Computed values

Cd5ZnO6 (C2/m, no. 12), neutral cadmium vacancy defect, site 2a at 0 0 0, Cd-rich | r2SCAN | formation energy: 4.01 eV